Calculations on a (010) film of InPt5 (slab thickness of about 12 Å) with DFT (PBEsol) yield a density of electronic states g(E) within roughly 0.2 eV on either side of the Fermi level of 0.980 states/eV per atom.
With DFT (PBEsol), we obtain for CuGa2InO4 (C2/m, No. 12) a density of electronic states g(E) within roughly 0.4 eV on either side of the Fermi level of 0.117 states/eV per atom.